Simulation summary

Calculations on NiCu3Al4 in Pmmm, orthorhombic (+3.6% uniaxial strain parallel to [100]) with PBEsol yield a uniaxial stress, positive in tension of 1.043 GPa.
Calculations on Ag3In2Sn in P4/mmm, tetragonal ([100] axis strained by +2.25%, remaining dimensions unchanged) with r2SCAN yield a uniaxial stress, positive in tension of 1.880 GPa.
Calculations on PtNi4Zn5 in C2/m (+1.5% uniaxial strain along [100]) with PBE yield a uniaxial stress, positive in tension of 1.595 GPa.
With PBEsol, we obtain for perovskite Ti3AlN (+1% uniaxial strain parallel to [110]) a uniaxial stress, positive in tension of 1.230 GPa.
Calculations on Bi2Se in P-3m1, trigonal (+1.2% uniaxial strain parallel to [11-20]) with PBE+D3(BJ) yield a uniaxial stress, positive in tension of 0.505 GPa.
Calculations on ordered PbS0.5Se0.5 in P4/nmm, tetragonal (-2.4% uniaxial strain parallel to [001]) with PBEsol yield a uniaxial stress, positive in tension of -4.005 GPa.
With LDA, we obtain for ScIn2GaO6 in R3, rhombohedral ([11-20] axis strained by -2.4%, remaining dimensions unchanged) a uniaxial stress, positive in tension of -8.192 GPa.
With PBE, we obtain for KSn3P3 in Pnma, orthorhombic (-2.4% uniaxial strain parallel to [010]) a uniaxial stress, positive in tension of -1.604 GPa.
With PBE, we obtain for LiCu2P2 in I4/mmm (+2.4% uniaxial strain along [001]) (remark: doubtful) a uniaxial stress, positive in tension of 3.448 GPa.
Calculations on Sc6InN7 in Immm, orthorhombic ([010] axis strained by -4.5%, remaining dimensions unchanged) with PBE yield a uniaxial stress, positive in tension of -21.01 GPa.
With LDA, we obtain for ordered AlIn0.5Ga0.5O3 in P-3m1, trigonal ([0001] axis strained by +2.25%, remaining dimensions unchanged) a uniaxial stress, positive in tension of 7.832 GPa.
Calculations on O3-sodium cobalt oxide in R-3m, rhombohedral (+1.6% uniaxial strain parallel to [1-100]) with r2SCAN yield a uniaxial stress, positive in tension of 4.944 GPa.
Calculations on NaLiTa2O6 in R3 (-4.5% uniaxial strain along [11-20], other dimensions held) with PBE yield a uniaxial stress, positive in tension of -10.61 GPa.
Calculations on PbGe3Si2N8 in Pm, monoclinic ([010] axis strained by -3.6%, remaining dimensions unchanged) with PBE yield a uniaxial stress, positive in tension of -14.21 GPa.
Calculations on Fe3Co3Pt2 in Pmmm, orthorhombic (+0.75% uniaxial strain parallel to [100]) with PBEsol (remark: doubtful) yield a uniaxial stress, positive in tension of 1.197 GPa.
With PBE, we obtain for BiCuSeO in P4/nmm, tetragonal (-0.8% uniaxial strain parallel to [100]) (remark: doubtful) a uniaxial stress, positive in tension of -0.984 GPa.
Calculations on PdPb4 in Ccce, orthorhombic (+0.5% uniaxial strain parallel to [010]) with PBEsol yield a uniaxial stress, positive in tension of 0.202 GPa.
Calculations on Ge2Sc2Te5 in P-3m1, trigonal (+0.75% uniaxial strain parallel to [0001]) with LDA yield a uniaxial stress, positive in tension of 0.413 GPa.
Calculations on In5GaP6 in Pm, monoclinic ([010] axis strained by -4.5%, remaining dimensions unchanged) with LDA yield a uniaxial stress, positive in tension of -6.287 GPa.
With PBEsol, we obtain for RbAu4In2 in I4/mcm, tetragonal (+1.6% uniaxial strain parallel to [001]) a uniaxial stress, positive in tension of 0.863 GPa.
With PBE, we obtain for FeI3O9 in P63, hexagonal (+2.4% uniaxial strain parallel to [0001]) (remark: not the ground state) a uniaxial stress, positive in tension of 0.469 GPa.
Calculations on YbSi in Cmcm (+1.6% uniaxial strain along [100]) with PBEsol yield a uniaxial stress, positive in tension of 1.362 GPa.
With AM05, we obtain for wurtzite CuI in P63mc (+3% uniaxial strain along [0001]) (remark: doubtful) a uniaxial stress, positive in tension of 2.032 GPa.
With LDA, we obtain for Au4InBi in R3 (-1.5% uniaxial strain along [0001]) a uniaxial stress, positive in tension of -1.204 GPa.
Calculations on PdAuSn8 in C222 (+0.8% uniaxial strain along [010]) with PBEsol yield a uniaxial stress, positive in tension of 0.242 GPa.
Calculations on ordered Ba0.5Ca0.5TiO3 in Pmm2, orthorhombic ([010] axis strained by +4.5%, remaining dimensions unchanged) with r2SCAN yield a uniaxial stress, positive in tension of 11.09 GPa.
With PBEsol, we obtain for RuGe in Pm-3m, cubic ([001] axis strained by +2.4%, remaining dimensions unchanged) a uniaxial stress, positive in tension of 9.599 GPa.
Calculations on tetragonal tungstia in P4/ncc, tetragonal (+3% uniaxial strain parallel to [110]) with PBEsol yield a uniaxial stress, positive in tension of 8.682 GPa.
Calculations on NiCu4 in R-3m, rhombohedral (-2.4% uniaxial strain parallel to [0001]) with PBEsol (remark: doubtful) yield a uniaxial stress, positive in tension of -7.067 GPa.
Calculations on Na3Sb (trisodium antimonide) in Pmm2, orthorhombic ([010] axis strained by +2.4%, remaining dimensions unchanged) with r2SCAN yield a uniaxial stress, positive in tension of 1.212 GPa.
With PBEsol, we obtain for Li4CuAsF3 in P6/mmm, hexagonal (+1.5% uniaxial strain parallel to [0001]) (remark: doubtful) a uniaxial stress, positive in tension of 1.294 GPa.
With PBEsol, we obtain for RuNiCuAl in P4mm, tetragonal (+2% uniaxial strain parallel to [001]) (remark: doubtful) a uniaxial stress, positive in tension of 2.295 GPa.